amorphous Hf88Al12 oxynitride with 50% N by r2SCAN+rVV10 (remark: a learned potential made the glass) => constant-volume specific heat (harmonic approximation, 500 K) 0.307 J g⁻¹ K⁻¹, constant-volume specific heat (harmonic approximation, 600 K) 0.318 J g⁻¹ K⁻¹
Te-Ge-Sb glass (34 at.% Ge and 15 at.% Sb, balance Te) by r2SCAN+rVV10 (remark: a learned potential made the glass) => constant-volume specific heat (harmonic approximation, 100 K) 0.185 J g⁻¹ K⁻¹, constant-volume specific heat (harmonic approximation, 150 K) 0.207 J g⁻¹ K⁻¹, constant-volume specific heat (harmonic approximation, 200 K) 0.217 J g⁻¹ K⁻¹, constant-volume specific heat (harmonic approximation, 250 K) 0.222 J g⁻¹ K⁻¹, constant-volume specific heat (harmonic approximation, 300 K) 0.224 J g⁻¹ K⁻¹, constant-volume specific heat (harmonic approximation, 400 K) 0.227 J g⁻¹ K⁻¹
Fe-B-Nb-Co glass (20 at.% B, 13 at.% Nb and 10 at.% Co, balance Fe) by r2SCAN meta-GGA (remark: a learned potential made the glass) => constant-volume specific heat (harmonic approximation, 100 K) 0.219 J g⁻¹ K⁻¹, constant-volume specific heat (harmonic approximation, 150 K) 0.307 J g⁻¹ K⁻¹, constant-volume specific heat (harmonic approximation, 200 K) 0.359 J g⁻¹ K⁻¹, constant-volume specific heat (harmonic approximation, 250 K) 0.391 J g⁻¹ K⁻¹, constant-volume specific heat (harmonic approximation, 300 K) 0.412 J g⁻¹ K⁻¹, constant-volume specific heat (harmonic approximation, 400 K) 0.437 J g⁻¹ K⁻¹
amorphous Zn60Al40 oxide by r2SCAN+rVV10 (remark: a learned potential made the glass) => constant-volume specific heat (harmonic approximation, 100 K) 0.243 J g⁻¹ K⁻¹, constant-volume specific heat (harmonic approximation, 150 K) 0.359 J g⁻¹ K⁻¹, constant-volume specific heat (harmonic approximation, 200 K) 0.453 J g⁻¹ K⁻¹, constant-volume specific heat (harmonic approximation, 250 K) 0.525 J g⁻¹ K⁻¹, constant-volume specific heat (harmonic approximation, 300 K) 0.580 J g⁻¹ K⁻¹, constant-volume specific heat (harmonic approximation, 400 K) 0.653 J g⁻¹ K⁻¹
W-Mo glass (24 at.% Mo, balance W) by r2SCAN meta-GGA (remark: a learned potential made the glass; some cells are partly ordered) => constant-volume specific heat (harmonic approximation, 100 K) 0.107 J g⁻¹ K⁻¹, constant-volume specific heat (harmonic approximation, 150 K) 0.129 J g⁻¹ K⁻¹, constant-volume specific heat (harmonic approximation, 200 K) 0.139 J g⁻¹ K⁻¹, constant-volume specific heat (harmonic approximation, 250 K) 0.144 J g⁻¹ K⁻¹, constant-volume specific heat (harmonic approximation, 300 K) 0.147 J g⁻¹ K⁻¹, constant-volume specific heat (harmonic approximation, 400 K) 0.149 J g⁻¹ K⁻¹
indium zinc tungsten tin oxide glass (Zn/(In+Zn+W+Sn) = 0.26, W/(In+Zn+W+Sn) = 0.2, Sn/(In+Zn+W+Sn) = 0.19) by r2SCAN+rVV10 (remark: a learned potential made the glass) => constant-volume specific heat (harmonic approximation, 100 K) 0.167 J g⁻¹ K⁻¹, constant-volume specific heat (harmonic approximation, 150 K) 0.240 J g⁻¹ K⁻¹, constant-volume specific heat (harmonic approximation, 200 K) 0.295 J g⁻¹ K⁻¹, constant-volume specific heat (harmonic approximation, 250 K) 0.335 J g⁻¹ K⁻¹, constant-volume specific heat (harmonic approximation, 300 K) 0.365 J g⁻¹ K⁻¹, constant-volume specific heat (harmonic approximation, 400 K) 0.404 J g⁻¹ K⁻¹
SiAlBON glass (27 at.% Si, 7 at.% Al, 7 at.% B, 27.2 at.% O and 31.9 at.% N) by r2SCAN+rVV10 (remark: a learned potential made the glass) => constant-volume specific heat (harmonic approximation, 500 K) 1.00 J g⁻¹ K⁻¹, constant-volume specific heat (harmonic approximation, 600 K) 1.08 J g⁻¹ K⁻¹
gallium indium zinc aluminum oxide glass (In/(Ga+In+Zn+Al) = 0.18, Zn/(Ga+In+Zn+Al) = 0.09, Al/(Ga+In+Zn+Al) = 0.06) by r2SCAN+rVV10 (remark: a learned potential made the glass) => constant-volume specific heat (harmonic approximation, 500 K) 0.554 J g⁻¹ K⁻¹, constant-volume specific heat (harmonic approximation, 600 K) 0.573 J g⁻¹ K⁻¹
amorphous Ti47Zr27Ni26 by r2SCAN meta-GGA (remark: a learned potential made the glass) => constant-volume specific heat (harmonic approximation, 500 K) 0.391 J g⁻¹ K⁻¹, constant-volume specific heat (harmonic approximation, 600 K) 0.394 J g⁻¹ K⁻¹
amorphous Si15Ge12Te38Se35 by r2SCAN+rVV10 (remark: a learned potential made the glass) => constant-volume specific heat (harmonic approximation, 100 K) 0.191 J g⁻¹ K⁻¹, constant-volume specific heat (harmonic approximation, 150 K) 0.224 J g⁻¹ K⁻¹, constant-volume specific heat (harmonic approximation, 200 K) 0.243 J g⁻¹ K⁻¹, constant-volume specific heat (harmonic approximation, 250 K) 0.254 J g⁻¹ K⁻¹, constant-volume specific heat (harmonic approximation, 300 K) 0.261 J g⁻¹ K⁻¹, constant-volume specific heat (harmonic approximation, 400 K) 0.269 J g⁻¹ K⁻¹
Hf4Fe glass by r2SCAN meta-GGA (remark: a learned potential made the glass) => constant-volume specific heat (harmonic approximation, 100 K) 0.127 J g⁻¹ K⁻¹, constant-volume specific heat (harmonic approximation, 150 K) 0.144 J g⁻¹ K⁻¹, constant-volume specific heat (harmonic approximation, 200 K) 0.152 J g⁻¹ K⁻¹, constant-volume specific heat (harmonic approximation, 250 K) 0.155 J g⁻¹ K⁻¹, constant-volume specific heat (harmonic approximation, 300 K) 0.157 J g⁻¹ K⁻¹, constant-volume specific heat (harmonic approximation, 400 K) 0.159 J g⁻¹ K⁻¹
SiZrON glass (35 at.% Si, 3.5 at.% Zr, 30.8 at.% O and 30.8 at.% N) by r2SCAN+rVV10 (remark: a learned potential made the glass) => constant-volume specific heat (harmonic approximation, 100 K) 0.194 J g⁻¹ K⁻¹, constant-volume specific heat (harmonic approximation, 150 K) 0.333 J g⁻¹ K⁻¹, constant-volume specific heat (harmonic approximation, 200 K) 0.457 J g⁻¹ K⁻¹, constant-volume specific heat (harmonic approximation, 250 K) 0.564 J g⁻¹ K⁻¹, constant-volume specific heat (harmonic approximation, 300 K) 0.654 J g⁻¹ K⁻¹, constant-volume specific heat (harmonic approximation, 400 K) 0.789 J g⁻¹ K⁻¹
lanthanum niobium oxide glass (Nb/(La+Nb) = 0.41) by r2SCAN+rVV10 (remark: a learned potential made the glass) => constant-volume specific heat (harmonic approximation, 100 K) 0.182 J g⁻¹ K⁻¹, constant-volume specific heat (harmonic approximation, 150 K) 0.259 J g⁻¹ K⁻¹, constant-volume specific heat (harmonic approximation, 200 K) 0.314 J g⁻¹ K⁻¹, constant-volume specific heat (harmonic approximation, 250 K) 0.354 J g⁻¹ K⁻¹, constant-volume specific heat (harmonic approximation, 300 K) 0.382 J g⁻¹ K⁻¹, constant-volume specific heat (harmonic approximation, 400 K) 0.418 J g⁻¹ K⁻¹
zinc germanium tin oxide glass (Ge/(Zn+Ge+Sn) = 0.3, Sn/(Zn+Ge+Sn) = 0.14) by r2SCAN+rVV10 (remark: a learned potential made the glass) => constant-volume specific heat (harmonic approximation, 100 K) 0.215 J g⁻¹ K⁻¹, constant-volume specific heat (harmonic approximation, 150 K) 0.307 J g⁻¹ K⁻¹, constant-volume specific heat (harmonic approximation, 200 K) 0.378 J g⁻¹ K⁻¹, constant-volume specific heat (harmonic approximation, 250 K) 0.431 J g⁻¹ K⁻¹, constant-volume specific heat (harmonic approximation, 300 K) 0.471 J g⁻¹ K⁻¹, constant-volume specific heat (harmonic approximation, 400 K) 0.523 J g⁻¹ K⁻¹
niobium silicon tantalum oxide glass (Si/(Nb+Si+Ta) = 0.22, Ta/(Nb+Si+Ta) = 0.08) by r2SCAN+rVV10 (remark: a learned potential made the glass; the cells have voids) => constant-volume specific heat (harmonic approximation, 500 K) 0.587 J g⁻¹ K⁻¹, constant-volume specific heat (harmonic approximation, 600 K) 0.612 J g⁻¹ K⁻¹
aluminum phosphorus silicon boron oxide glass (P/(Al+P+Si+B) = 0.23, Si/(Al+P+Si+B) = 0.23, B/(Al+P+Si+B) = 0.22) by r2SCAN+rVV10 (remark: a learned potential made the glass) => constant-volume specific heat (harmonic approximation, 500 K) 1.01 J g⁻¹ K⁻¹, constant-volume specific heat (harmonic approximation, 600 K) 1.08 J g⁻¹ K⁻¹
lanthanum zirconium oxide glass (Zr/(La+Zr) = 0.42) by r2SCAN+rVV10 (remark: a learned potential made the glass) => constant-volume specific heat (harmonic approximation, 500 K) 0.426 J g⁻¹ K⁻¹, constant-volume specific heat (harmonic approximation, 600 K) 0.436 J g⁻¹ K⁻¹
HfZrON glass (23.7 at.% Hf, 14.5 at.% Zr, 32.8 at.% O and 29.1 at.% N) by r2SCAN+rVV10 (remark: a learned potential made the glass) => constant-volume specific heat (harmonic approximation, 500 K) 0.344 J g⁻¹ K⁻¹, constant-volume specific heat (harmonic approximation, 600 K) 0.355 J g⁻¹ K⁻¹
Se-Ge-Te glass (26 at.% Ge and 22 at.% Te, balance Se) by r2SCAN+rVV10 (remark: a learned potential made the glass) => constant-volume specific heat (harmonic approximation, 500 K) 0.278 J g⁻¹ K⁻¹, constant-volume specific heat (harmonic approximation, 600 K) 0.280 J g⁻¹ K⁻¹
AlSiON glass (26.4 at.% Al, 16.2 at.% Si, 28.7 at.% O and 28.7 at.% N) by r2SCAN+rVV10 (remark: a learned potential made the glass) => constant-volume specific heat (harmonic approximation, 500 K) 0.989 J g⁻¹ K⁻¹, constant-volume specific heat (harmonic approximation, 600 K) 1.05 J g⁻¹ K⁻¹
amorphous Sb37Ge30Se33 by r2SCAN+rVV10 (remark: a learned potential made the glass) => constant-volume specific heat (harmonic approximation, 100 K) 0.198 J g⁻¹ K⁻¹, constant-volume specific heat (harmonic approximation, 150 K) 0.230 J g⁻¹ K⁻¹, constant-volume specific heat (harmonic approximation, 200 K) 0.245 J g⁻¹ K⁻¹, constant-volume specific heat (harmonic approximation, 250 K) 0.253 J g⁻¹ K⁻¹, constant-volume specific heat (harmonic approximation, 300 K) 0.258 J g⁻¹ K⁻¹, constant-volume specific heat (harmonic approximation, 400 K) 0.262 J g⁻¹ K⁻¹
Si-Ge-Se glass (33 at.% Ge and 33 at.% Se, balance Si) by r2SCAN+rVV10 (remark: a learned potential made the glass) => constant-volume specific heat (harmonic approximation, 100 K) 0.228 J g⁻¹ K⁻¹, constant-volume specific heat (harmonic approximation, 150 K) 0.294 J g⁻¹ K⁻¹, constant-volume specific heat (harmonic approximation, 200 K) 0.334 J g⁻¹ K⁻¹, constant-volume specific heat (harmonic approximation, 250 K) 0.359 J g⁻¹ K⁻¹, constant-volume specific heat (harmonic approximation, 300 K) 0.375 J g⁻¹ K⁻¹, constant-volume specific heat (harmonic approximation, 400 K) 0.392 J g⁻¹ K⁻¹
Se-Sb glass (5 at.% Sb, balance Se) by r2SCAN+rVV10 (remark: a learned potential made the glass) => constant-volume specific heat (harmonic approximation, 500 K) 0.303 J g⁻¹ K⁻¹, constant-volume specific heat (harmonic approximation, 600 K) 0.304 J g⁻¹ K⁻¹
amorphous Mo77Si23 by r2SCAN meta-GGA (remark: a learned potential made the glass) => constant-volume specific heat (harmonic approximation, 500 K) 0.300 J g⁻¹ K⁻¹, constant-volume specific heat (harmonic approximation, 600 K) 0.303 J g⁻¹ K⁻¹